Calculated properties

orthorhombic HfNbTi2O8 (hafnium niobium titanium oxide) (Cmm2, orthorhombic) was studied in SevenNet-0 (machine-learned potential), where its bulk modulus K equals 199 GPa.